SnSSe, two-dimensional crystal, double layer, interlayer rotation 180°, Se–Se eclipsed across the interface
functional: revPBE+D3
remark: doubtful
electron affinity χ: 5.78 eV